Computed values

## additional S atom in a-Ta2N, in one cell, at the highest saddle of the easiest endless path, with nearby atoms Ta 2.23, Ta 2.26, Ta 2.30, Ta 2.53, Ta 2.68 Å away, without zero-point energy
r²SCAN results
remark: not checked against measurements; for H in metallic glasses such barriers are mostly above the measured ones; a learned potential made the glass
activation energy of permeation (per atom, from triplet S2 gas): 1.38 eV

## O_i in low-density a-InGaZnO4 (ρ = 5.53 g/cm³), at a site where it rests at charge 0 as a peroxide ion, with O bonded to Ga at 1.94 Å, In at 2.19 Å, and O bonded to Ga at 2.02 Å, In at 2.14 Å, Fermi level at the conduction band minimum, against ½O2
DD-PBE0 results
remark: a learned potential made the glass; not checked against measurements, and a related check on crystals missed; a single hole may be bound too weakly; one site in one model
formation energy (charge -1): -0.11 eV

## hydroxylated α-Al2O3(0001), with 15.3 bridging OH per nm², Ru atom (in a molecule with no bond to the surface; bonded to 10 C) of intact adsorbed (benzene)(1,3-cyclohexadiene)ruthenium, coverage 0.73 per nm²
r2SCAN on r2SCAN+rVV10 geometries results
Bader charge of Ru (ground state): 0.57 e
Bader charge of Ru (with the core hole, counting its charge): 0.30 e
adsorbate's gain of Bader electrons with the core hole (which overstates the charge transfer): 0.06

## gaseous W(C2H4)(CO)5, name: pentacarbonyl(ethylene)tungsten
G0W0@ωB97X-D3(BJ)//ωB97X-D3(BJ) results
remark: not checked against measurements
binding energy of occupied level 7 (counted from the highest, with levels of like energy grouped): 14.5 eV
binding energy of occupied level 8 (counted from the highest, with levels of like energy grouped): 15.1 eV
binding energy of occupied level 9 (counted from the highest, with levels of like energy grouped): 15.4 eV
binding energy of occupied level 10 (counted from the highest, with levels of like energy grouped): 15.7 eV
binding energy of occupied level 11 (counted from the highest, with levels of like energy grouped): 16.0 eV
binding energy of occupied level 12 (counted from the highest, with levels of like energy grouped): 16.5 eV

## TS1 for HF-induced cleavage of the Si-Si bond of the Si cluster model Si(OH)3-SiH(SiH3)2 in water, 3 further explicit waters, etchant at 1 mol/L, associative path; at this point: Si-F forms
ωB97M-V/SMD//B3LYP-D4 results
Si-Si Wiberg bond order (bond to the leaving group): 0.87
intrinsic atomic orbital charge on the central Si: 1.58 e
intrinsic atomic orbital charge on the leaving Si: -0.08 e
Si-F Wiberg bond order (forming bond): 0.20

## aqueous cleavage of the Si-O bond of Si-OH at a corner of the cube Si8O12, whose other corners bear H (a cluster model of SiO2) by HF, 3 further explicit waters, etchant at 1 mol/L, associative path
ωB97M-V/C-PCM//B3LYP-D4 results
remark: this method missed its lab check; in ωB97M-V/SMD it lies below a neighboring minimum, so is no barrier from that side
Gibbs energy of the third transition state relative to the separated reactants (Si-O breaks, 25 °C): 45.1 kJ/mol

## O-vacancy defect with H and F added, near the a-SiO2/a-InGaZnO4 heterointerface, 1.2 Å into the amorphous InGaZnO4 from interface 2
HISS results
remark: one site in one model; the glass itself may hold the carrier; the same calculation in HSE06 missed its lab check
transition level above valence band of amorphous InGaZnO4 (+2/0): 3.32 eV

## N replacing O in a stack of amorphous HfO2 and amorphous SiO2 between TiN(001) electrodes, O excess 1.7 nm⁻², 9.2 Å from the electrode's outer plane at interface 2 (with the amorphous SiO2) and 1.6 Å from the boundary between the oxides, in the amorphous SiO2, at a site bonded to 2 Si, 8.6×10¹³ per cm²
LAK results
remark: one site in one model; includes a wider rearrangement of the stack; a lone defect's would differ; not checked against measurements
formation energy at the electrode's Fermi level (against N2 molecules and O2 molecules): 2.07 eV